PBEsol predicts that F3La3SSe2 (space group R32) (in the Y3Se2SF3 lattice) has a lowest zone-centre optic mode frequency (negative when imaginary) of 95.59 1/cm. HISS gives B19 MoRh a DOS within ~0.2 eV of EF of 0.595 states/eV per atom and an avg. Fermi velocity vF of 6.538 10⁵ m/s. r2SCAN gives InIr3 (space group Pm-3m) (in the Pt3In lattice) (remark: doubtful) an avg. Fermi velocity vF of 3.175 10⁵ m/s. r2SCAN+rVV10 gives 2H-MoTe2 (applied [1-100]–[0001] shear of +1.5%) an avg. NN distance rNN of 2.719 Å, a shortest Mo–neighbor distance in the first coordination shell of 2.719 Å and a first-shell Mo bond distance (max.) of 2.722 Å.